Within ωB97X-D3(BJ), gaseous SeMe(NiPr2) (name: (diisopropylamido)(methyl)selenium) is found to have a Se-C distance (center to ligand) of 1.935 Å, a Se-N distance of 1.831 Å and a C-Se-N angle of 99 degrees.